With LAK on r2SCAN geometries, we obtain for an O atom (bonded to 1 In and 2 Ga; 2.62 Å from the defect) at interstitial H (charge +1; as a hydroxyl; nearest metals Zn at 2.5 Å, In at 2.8 Å, In at 2.8 Å, Ga at 3.0 Å and In at 3.1 Å) in amorphous InGaZnO4 (cooled at 270 K/ps) (remark: such values missed their lab check; a learned potential made the glass) an oxygen-17 quadrupolar coupling C_Q of 4.85 MHz.